Calculated properties

Task: estimate the LAK on r2SCAN geometries result for a Ga atom (bonded to 4 O; 4.00 Å from the defect) at an O vacancy (charge 0; the missing O was bonded to 3 In; nearest metals In at 1.8 Å, In at 1.9 Å, In at 2.3 Å, Ga at 3.2 Å and Zn at 3.6 Å) in amorphous InGaZnO4 of low density (4.75 g/cm³) (remark: such values missed their lab check; a learned potential made the glass).
Answer: ⁷¹Ga quadrupolar coupling constant C_Q 11.2 MHz